{"formula": "W₂CuAl₅", "sg": "P4/mmm, tetragonal", "xc": "r2SCAN", "interband ε2 (0.5 eV)": 2.5, "interband ε2 (0.75 eV)": 4.7, "interband ε2 (1 eV)": 11, "interband ε2 (1.25 eV)": 11, "interband ε2 (1.5 eV)": 13, "interband ε2 (2 eV)": 19}
{"formula": "Rb₂Cu₂PdBr₆", "sg": "C2/m, monoclinic", "xc": "r2SCAN+rVV10", "mean Bader charge (Rb) [e]": 0.85, "mean Bader charge (Cu) [e]": 0.53, "mean Bader charge (Pd) [e]": 0.36, "mean Bader charge (Br) [e]": -0.52}